## oxygen vacancy in amorphous InGaZnO4 (cooling rate 3 K/ps), 168-atom sample no. 3, Fermi level at the conduction band minimum, against ½O2
DD-PBE0 results
remark: a learned potential made the glass; not checked against measurements
formation energy at the most stable site (charge +2): 2.92 eV
formation energy at the most stable site (charge 0): 2.46 eV

## H_i defect in amorphous In-Ga-Zn oxide, cation ratio In:Ga:Zn = 2:1:1, 171-atom sample no. 2, Fermi level at the conduction band minimum, against ½H2
HSE06 results
remark: a learned potential made the glass; not checked against measurements
formation energy at the most stable site (charge +1): -1.09 eV
formation energy at the most stable site (charge -1, counting only the hydride at -1): 0.74 eV
formation energy at the most stable site (charge -1, as a hydroxyl beside two trapped electrons): -0.23 eV

## V_O defect in amorphous In-Ga-Zn oxide, In/Ga/Zn = 1/1/2, 162-atom sample no. 4, Fermi level at the conduction band minimum, against ½O2
HSE06 results
remark: a learned potential made the glass; not checked against measurements
formation energy at the most stable site (charge +2): 2.52 eV
formation energy at the most stable site (charge 0): 2.28 eV

## V_O defect in amorphous In-Ga-Zn oxide, In/Ga/Zn = 1/1/4, 156-atom sample no. 2, Fermi level at the conduction band minimum, against ½O2
HSE06 (relaxed in HSE06) results
remark: a learned potential made the glass; not checked against measurements
formation energy at the most stable site (charge 0): 2.71 eV